DFT results

- β phase of the clean GaAs(001)-c(4×4) surface, neutral Sb atom on As's site, 1.28 nm² slab cell: r²SCAN+rVV10 (remark: this method missed its lab check) segregation energy from the eighth atomic layer to the top atomic layer (negative if favourable) -0.83 eV, segregation energy from the eighth atomic layer to the second atomic layer (a fourfold site next to two anions) (negative if favourable) -0.39 eV, segregation energy from the eighth atomic layer to the second atomic layer (a threefold site next to one anion) (negative if favourable) -0.50 eV, segregation energy from the eighth atomic layer to the fourth atomic layer (negative if favourable) -0.19 eV, segregation energy from the eighth atomic layer to the sixth atomic layer (negative if favourable) 0.03 eV
- H-terminated Si(111), neutral P atom on Si's site, 1.15 nm² slab cell: RPBE//r²SCAN+rVV10 (remark: r2SCAN+rVV10 missed its lab check) segregation energy from the eighth atomic layer to the top atomic layer (negative if favourable) 0.13 eV, segregation energy from the eighth atomic layer to the second atomic layer (negative if favourable) -0.02 eV, segregation energy from the eighth atomic layer to the third atomic layer (negative if favourable) 0.02 eV, segregation energy from the eighth atomic layer to the fourth atomic layer (negative if favourable) 0.02 eV, segregation energy from the eighth atomic layer to the top atomic layer, with that site's H gone to the gas as ½ H2 (negative if favourable) -0.73 eV
- β phase of the clean GaAs(001)-c(4×4) surface, neutral P atom on As's site, 1.28 nm² slab cell: HSE06-D3(BJ)//r²SCAN+rVV10 (remark: r2SCAN+rVV10 missed its lab check) segregation energy from the eighth atomic layer to the top atomic layer (negative if favourable) 0.38 eV, segregation energy from the eighth atomic layer to the second atomic layer (a fourfold site next to two anions) (negative if favourable) 0.09 eV, segregation energy from the eighth atomic layer to the second atomic layer (a threefold site next to one anion) (negative if favourable) 0.24 eV, segregation energy from the eighth atomic layer to the fourth atomic layer (negative if favourable) -0.10 eV, segregation energy from the eighth atomic layer to the sixth atomic layer (negative if favourable) 0.01 eV
- H-terminated Ge(111), neutral As atom on Ge's site, 1.25 nm² slab cell: HSE06-D3(BJ)//r²SCAN+rVV10 (remark: r2SCAN+rVV10 missed its lab check) segregation energy from the eighth atomic layer to the top atomic layer (negative if favourable) 0.11 eV, segregation energy from the eighth atomic layer to the second atomic layer (negative if favourable) 0.06 eV, segregation energy from the eighth atomic layer to the third atomic layer (negative if favourable) 0.04 eV, segregation energy from the eighth atomic layer to the fourth atomic layer (negative if favourable) 0.03 eV, segregation energy from the eighth atomic layer to the top atomic layer, with that site's H gone to the gas as ½ H2 (negative if favourable) -1.08 eV
- H-covered Ge(111), neutral Si atom on Ge's site, 1.25 nm² cell: rev-vdW-DF2//r²SCAN+rVV10 (remark: r2SCAN+rVV10 missed its lab check) segregation energy from the eighth atomic layer to the top atomic layer (negative if favourable) -0.16 eV, segregation energy from the eighth atomic layer to the second atomic layer (negative if favourable) -0.02 eV, segregation energy from the eighth atomic layer to the third atomic layer (negative if favourable) -0.01 eV, segregation energy from the eighth atomic layer to the fourth atomic layer (negative if favourable) 0.00 eV